Computed values

MnBiBa3F5 (R-3m, no. 166) / r²SCAN / maximum local magnetic moment: 4.26 μB / μ_0M_s: 0.00 T / lowest energy among non-FM spin configurations, referenced to FM: -238 meV per magnetic atom